Simulation summary

[harmonic transition-state theory on rev-vdW-DF2] reaction TiCpCl3* + SiCl3* → TiCpCl2* + SiCl4* on Si-terminated C49-TiSi2(021) (axes a < c < b) (remark: this method missed its lab check on barriers; the surface itself rearranges; a lower path, on which other bonds change too, may exist): log10 of the site-normalized backward rate constant in s⁻¹ at unit coverages, 300 °C = -6.3
[ωB97M-V/SMD//B3LYP-D4] Si–Si bond rupture in aqueous medium with F⁻ as the etching species (silicon represented by the cluster Si(SiH₃)(OH)₂–SiH₃), 4 further explicit waters, etchant at 1 mol/L, associative path (remark: this method missed its lab check): ΔE_elec of the product complex vs. separated reactants = -149.3 kJ mol⁻¹
[r2SCAN on r2SCAN+rVV10 geometries] HfO₂(001) (monoclinic, aminated, 3.8 bridging NH₂ + 3.8 bridging OH per nm²), O atom (bonded to C, and to Hf of the surface; accepting an H bond from O) of intact adsorbed hexafluoroacetylacetone (enol), coverage 0.95 per nm² (remark: the surface is metastable, as it has a lower form; at best metastable, as a reacted form is lower; a bond of the surface opens): ground-state q_Bader(O) = -1.21 e, q_Bader(O) with the core hole (hole charge included) = -0.72 e, core-hole-induced increase in the adsorbate's Bader electron count (overestimates CT) = 0.28
[transition-state theory on rev-vdW-DF2//r2SCAN+rVV10] otherwise hydrogen-covered (110) surface of silicon, reaction PH2* + H* → PH* + H2(g) (elimination from an adsorbed fragment; the group's H leaves with the other site's H) at two bonded surface atoms (Ge-PH2 and Ge-H), 1.25 nm² cell (remark: not checked against measurements; its electronic state is in doubt): common logarithm of the barrier-crossing rate coefficient in s⁻¹ at 400 °C = 0.6, common logarithm of the barrier-crossing rate coefficient in s⁻¹ at 600 °C = 3.8, common logarithm of the barrier-crossing rate coefficient in s⁻¹ at 800 °C = 5.7, common logarithm of the barrier-crossing rate coefficient in s⁻¹ at 1000 °C = 7.1
[DD-r2SCAN] rutile TiO₂ [P4₂/mnm, no. 136], technetium-on-titanium substitution, net spin 3 μB at charge -2 and 4 μB at charge -3 (remark: depends on the cell's size): trap level E_t − E_v (2−/3−) = 3.08 eV, trap depth E_c − E_t (2−/3−) = 0.39 eV
[rev-vdW-DF2 with HSE06 band edges] inverse spinel SnZn₂O₄ [P4₁22, no. 91], magnesium-on-zinc substitution, on the 4a site with 6 O neighbours at a mean 2.13 Å, with the pure elements as reservoirs (remark: not checked against measurements): ΔH_f (E_F = E_VBM + E_g/2) = -2.94 eV, energetically most favorable charge state, Fermi level halfway between VBM and CBM = 0.00 e
[DLPNO-CCSD(T)/CBS//B3LYP-D4 plus ωB97M-V/SMD solvation] wet-etch step in which HF in water breaks the In-As bond of the InAs cluster model In(OH)₂(H₂O)-AsH₂, 1 further explicit water, etchant at 1 mol/L, a path on which the metal first binds the new group (remark: this method missed its lab check; the change with temperature is unreliable; the metal has fewer neighbors than in many solids, so may react far more easily than its film; the metal may hold too few waters; ωB97M-V's barriers on metals are below measured ones): log10(k_Eyring/s⁻¹) per bond at 80 °C with 1 mol/L etchant = -3.3
[PBEsol on HSE06 geometries] ZnGaInO₄ [P2/m, no. 10], tungsten-on-indium substitution neighboring a magnesium-on-zinc substitution, Ga and Zn ordered in rows, charge +1, spin 1, on the In site with 6 O at a mean 2.19 Å, about C1 symmetry, nucleus: In with 6 O at 2.14 to 2.24 Å, 3.34 Å from the atom with the most spin, mean of 2 alike (remark: sensitive to the k-mesh; the isotropic part lacks core polarization): ¹¹⁵In isotropic hyperfine constant = 391 MHz, anisotropic ¹¹⁵In hyperfine interaction constant b (A∥ = a + 2b) = 2.97 MHz
[r2SCAN+rVV10] 4H-SiC(0001) slab whose top-layer Si atoms are each capped with a single H, etch step (*C)3Si• + XeF2(g) → (*C)3SiF + XeF(g) (the dangling bond taking F from XeF2), 0.98 nm² cell (remark: not checked against measurements; on the hexagonally stacked one of this polytype's two terraces): net energy change from isolated reactants to isolated products = -4.09 eV, ΔE (separated reactants → adsorbed products) = -4.23 eV, desorption energy of the gas-phase product = 0.13 eV
[HSE06 on r2SCAN geometries] amorphous Ga-Zn mixed oxide with a molar Ga-to-Zn ratio of 5:1, Zn atom (bonded to 4 O; 2.81 Å from the defect) at an O vacancy holding two H (charge 0; as two H on metals; the missing O was bonded to 3 Ga; nearest metals Ga at 1.7 Å, Ga at 1.9 Å, Ga at 2.1 Å, Zn at 2.9 Å and Ga at 3.0 Å) (remark: such values missed their lab check; a learned potential made the glass): ⁶⁷Zn quadrupolar coupling constant C_Q = -18.3 MHz
[r2SCAN] TiSi [Pnma, no. 62], isolated 1.95 nm thick (100) slab, 24 atomic layers, both faces Ti-terminated and cut 0.86 Å above the next Si layer, 300 K, current along [010] (remark: not checked against measurements; very sensitive to the Fermi level): ballistic conductance normalised to width = 4.85 G₀/nm, ballistic conductance per unit area = 0.192 ×10¹⁵ S/m², ratio of ballistic conductance per cross-sectional area to that of the bulk = 0.765, conductivity relative to bulk at the same constant relaxation time = 0.440
[rev-vdW-DF2//r2SCAN+rVV10] Co(0001) + adatom, reaction Co(hfac)* → Co(hfac)(g) at the added Co atom (originally bonded to 3 Co), 1.31 nm² cell (remark: not checked against measurements; a state may be metastable): E_des(etch product) = 3.18 eV
[G0W0@ωB97X-D3(BJ)//ωB97X-D3(BJ)] gaseous SiCl3(NiPr2), name: trichloro(diisopropylamino)silane: binding energy of the occupied level numbered 13 from the HOMO, degenerate sets counted once = 14.4 eV, binding energy of the occupied level numbered 14 from the HOMO, degenerate sets counted once = 15.1 eV, binding energy of the occupied level numbered 15 from the HOMO, degenerate sets counted once = 15.3 eV, binding energy of the occupied level numbered 16 from the HOMO, degenerate sets counted once = 16.0 eV, binding energy of the occupied level numbered 17 from the HOMO, degenerate sets counted once = 16.8 eV, binding energy of the occupied level numbered 18 from the HOMO, degenerate sets counted once = 17.4 eV
[harmonic transition-state theory on RPBE//rev-vdW-DF2] surface reaction SiH₂F* → SiH₂* + F* over ZrSi₂(021), Si-terminated, axes c < a < b: log10 k_fwd (s⁻¹) at 200 °C = 2.9, log10 k_fwd (s⁻¹) at 300 °C = 4.5, log10 k_fwd (s⁻¹) at 400 °C = 5.7, log10 of the site-normalized backward rate constant in s⁻¹ at unit coverages, 300 °C = 4.3
[r2SCAN + Landauer transport] Sn-doped Σ19 (116)[11̄0] symmetric tilt grain boundary of bcc Mo, substituting for Mo, 3.27 solute atoms per nm² (remark: this method missed its lab check on pure metals' clean boundaries; the solute changed the boundary's structure; may not be converged): solute contribution to the specific grain boundary resistance = 0.235 fΩ m², AR = 1.09 fΩ m², electron reflection coefficient R (mean) = 57.4 %, specific Landauer conductance (per unit area) = 0.5285 ×10¹⁵ S/m²
[r2SCAN+rVV10] polar orthorhombic (Pca21) ZrO2 with La on 6.25% of the cation sites and Ta on 6.25% of the cation sites, (001) film at 0% biaxial strain, one quasi-random Zr28La2Ta2O64 cell, uniform polarization reversal with oxygen crossing the cation planes, through Pbcm (remark: not checked against measurements): ΔE_sw (switching barrier) = 123.6 meV per formula unit, end-point energy difference of the switching path (final minus initial) at fixed dopant arrangement = -0.4 meV per formula unit, c-axis spontaneous polarization, half the polarization change on switching = 67.7 μC cm⁻²